First-principles data

We ran HISS on O-site Cl in copper(I) oxide (Cu2O) in Pn-3m (total magnetic moment 1 μB for q = 0 and 0 μB for q = -1, metastable configuration at q = 0) (remark: it has rearranged away from the named sites; one charge is never the lowest (negative U)) and found that its ΔQ in the one-dimensional configuration coordinate diagram (0/-1) is 9.75 amu^½ Å and its ΔR_max between charge states 0 and -1 is 0.72 Å. We ran rev-vdW-DF2 on the reaction H2O* → OH* + H* on Ir(111) precovered with 1.9 (MeCp) per nm² (1.61 nm² cell) (remark: this method missed its lab check on clean surfaces' barriers; any barrier to entering the layer is left out) and found that its transition-state energy referenced to the vapour-phase reactant is 0.27 eV. When perovskite-type SrTiO3 in which sodium replaces 4 of the strontium atoms and tantalum replaces 4 of the titanium atoms in 8 formula units (one SQS supercell relaxed to zero stress, P1 symmetry) is calculated with r²SCAN+rVV10 (remark: not checked against measurements), the effective coordination number (ECoN) of Na is 8.6, the greatest distance of any Na atom from its ideal site is 0.39 Å, the average bond length dav of Ti is 1.941 Å, the minimum first-shell bond length R_min of Ti is 1.796 Å, the effective coordination number (ECoN) of Ti is 5.5 and the greatest distance of any Ti atom from its ideal site is 0.20 Å. When a Zn atom (bonded to 4 O; 3.45 Å from the defect) at interstitial H (charge -1; as H on metal; nearest metals Ga at 1.6 Å, Zn at 1.8 Å, Ga at 3.1 Å, In at 3.2 Å and Ga at 3.3 Å) in non-crystalline In–Ga–Zn oxide with [In]:[Ga]:[Zn] = 1:3:2 is calculated with r2SCAN (remark: such values missed their lab check; a learned potential made the glass; usually not the lowest form at this charge), the ⁶⁷Zn quadrupolar coupling constant C_Q is -21.2 MHz and the EFG asymmetry parameter η is 0.61. When a t-Hf0.5Zr0.5O2 (101) slab in vacuum (P42/nmc, 6 cation layers) (indexed on a 3.6 × 3.6 × 5.2 Å cell, Hf and Zr in alternate planes, bare, doped with 1 N for O and 1 F for O per 45 Å² cell, dopants in the second cation layer) is calculated with r²SCAN+rVV10 (remark: not checked against measurements; the doped film is only metastable), the mean bond-vector displacement upon doping in cation plane 1 from the face nearest the dopants is 0.49 Å, the mean bond-vector displacement upon doping in cation plane 2 from the face nearest the dopants is 0.46 Å, the mean bond-vector displacement upon doping in cation plane 3 from the face nearest the dopants is 0.27 Å, the mean bond-vector displacement upon doping in cation plane 4 from the face nearest the dopants is 0.13 Å, the mean bond-vector displacement upon doping in cation plane 5 from the face nearest the dopants is 0.05 Å and the mean bond-vector displacement upon doping in cation plane 6 from the face nearest the dopants is 0.05 Å. We ran DD-RSH-CAM on P-site H in ordered Ga0.75Al0.25P in P-43m (chemically ordered alloy) and found that its upper limit of the stable charge-state range is 2 e and its q_min (lowest stable charge state) is -2 e. We ran HSE06 on a vacant O site near the interface of SiO2 on both polar faces of Al0.25Ga0.75N (1.4 Å on the a-SiO2 side of interface 1, Al0.25Ga0.75N(0001) metal face, at a site bonded to 1 Ga + 2 Si) (remark: one site in one model; a metastable level; includes a wider rearrangement of the stack; the carrier is trapped on other atoms nearby; not converged with the cell's size; this method missed its lab check) and found that its ε_vert(+1→+2) − E_VBM(Al0.25Ga0.75N) is 1.52 eV, its E_rel (q: +1 → +2, after the vertical transition) is 1.32 eV and its ΔQ = (Σ mi ΔR_i²)^½ between charge states +2 and +1 is 4.3 amu^½ Å. When a t-HfO2 (101) slab in vacuum (P42/nmc, 6 cation layers) (indexed on a 3.6 × 3.6 × 5.2 Å cell, with 2 H2O taken up on each face, doped with 2 La for Hf and 1 O vacancy per 45 Å² cell, dopants in the outermost cation layer at the face with the lower vacuum level before doping) is calculated with r²SCAN+rVV10 (remark: not checked against measurements; includes the doped film's leaving its phase; includes a lasting rearrangement of the host), the solution energy E_sol of La from hexagonal La2O3, with release of monoclinic HfO2 is -0.757 eV per La. We ran ωB97M-V/SMD//B3LYP-D4 on the Si–H oxidation reaction between SiH3-H and H2SO5 in water (3 more explicit waters, c(etchant) = 1 mol/L, etchant preassembled, oxidation in one step) (remark: this method missed its lab check; the change with temperature is unreliable; B3LYP-D4 and ωB97M-V disagree, so the saddle may be misplaced; probably too high, as this functional overestimates saddles with a long O-O bond) and found that its largest free energy barrier at 80 °C measured from the reactants or any preceding minimum is 161.3 kJ/mol, its log₁₀(k_TST/s⁻¹) per bond (80 °C, [preassociated etchant] = 1 M) is -11.0, its largest free energy barrier at 130 °C measured from the reactants or any preceding minimum is 167.9 kJ/mol and its log₁₀(k_TST/s⁻¹) per bond (130 °C, [preassociated etchant] = 1 M) is -8.8. We ran rev-vdW-DF2//r²SCAN+rVV10 on the etch step (*Si)SiCl3 + *Si-Cl → *Si-*Si + SiCl4(g) (SiCl4 leaving, with a neighbour's Cl; once the site has reacted with 2 Cl2) on silicon (100)-(2×1) with a single chlorine on each dimer atom (simulation cell with a 1.18 nm² cross-section parallel to the surface) (remark: not checked against measurements; includes the strain of a crowded layer; the atom is taken from another neighbour than the equation's) and found that its E_rxn to the separated products, best site found is -1.05 eV. When an O atom (neighbours In at 2.03 Å (which has 5 O), In at 2.07 Å (6 O), In at 2.09 Å (5 O)) in amorphous In-Ga-Zn oxide (In:Ga:Zn = 3:2:1) (defect-free, quenched sample 1, 1 eV broadening, energy scale calibrated to ZnO's measured peak) is calculated with r²SCAN with a full core hole (remark: such values missed their lab check; a learned potential made the glass), the oxygen K-edge XAS onset (0.25 Mb cross-section threshold) is 530.86 eV, the O K-edge absorption centroid position in the 528–548 eV window is 538.54 eV, the O K-edge XANES peak energy (peak 1 of 3) is 532.6 eV, the energy position of oxygen K-edge XANES peak 2 of 3 is 538.0 eV and the E_peak (O K-edge absorption, peak 3 of 3) is 541.0 eV. When the reaction H2* → 2 H* on Si-terminated MnP-type RhSi(011) (axes b < a < c) precovered with 15.2 H per nm² (1.58 nm² of surface per periodic cell) is calculated with r²SCAN+rVV10//rev-vdW-DF2 (remark: the same calculation in rev-vdW-DF2 missed its lab check on clean surfaces' barriers), the activation energy (Ea) relative to the adsorbed reactant state is 0.22 eV, the reverse activation energy relative to the separately adsorbed products is 0.14 eV and the transition-state destabilisation relative to the clean surface, both energies referenced to the gas (positive = less stable) is 0.08 eV.